Simulation summary

At the HSEsol level, the (110) surface of Y3PdAg2 (P4/mmm) (10.0 Å film) shows a calculated band gap of 0.00 eV.
According to r²SCAN, a (11-20) film of Li2TlAsI6 (about 11 Å thick (on the ordered crystal's own axes), with Cl for the outermost I) (remark: doubtful: a label or description may not fit the structure that was computed) has a calculated band gap of 1.98 eV.
According to rMS-RPBEl, a sheet of Pt3TeS4Se (R3) (1 layer) has a calculated band gap of 1.71 eV.
At the HISS level, the (100) facet of KAuBr3 (C2/m) (21.5 Å film) shows a calculated band gap of 1.39 eV.
According to HISS, the (010) facet of InAuZrTe3 (P2_1/m) (6.1 Å film) has a calculated band gap of 0.00 eV.
At the HSE level, the (010) facet of SrCuInSe3 (P2_1/m) (8.1 Å film) shows a calculated band gap of 2.26 eV.
At the HISS+SOC level, the (100) surface of In2AlPSb2 (I-4m2) (6.6 Å film) shows a calculated band gap of 0.75 eV.
At the r²SCAN level, the (100) facet of Pd8Au (I4/mmm) (16.5 Å film) shows a calculated band gap of 0.00 eV.
At the WC level, AuCu2NiSn2 (C2/m) shows a calculated band gap of 0.00 eV.
According to HSE, the (010) surface of Ca3Sc2HfAs6 (C2/m) (11.8 Å film) has a calculated band gap of 0.95 eV.
According to HSE, the (0001) facet of V2WMo2 (R-3m) (17.7 Å film) has a calculated band gap of 0.00 eV.
At the MN15 level, Pb2MgGeS4 (Pmm2) shows a calculated band gap of 2.01 eV.
According to r²SCAN, the (110) surface of LuCrO4 (I41/amd) (4.9 Å film) (remark: doubtful) has a calculated band gap of 0.45 eV.
At the LDA level, Ge3Si5 (I-42m) shows a calculated band gap of 0.39 eV.
According to LDA, the (100) facet of FeCo3Pd3 (Imm2) (4.0 Å film) has a calculated band gap of 0.00 eV.
At the SOGGA level, the (100) facet of Y4N3 (I4/mmm) (7.3 Å film) shows a calculated band gap of 0.00 eV.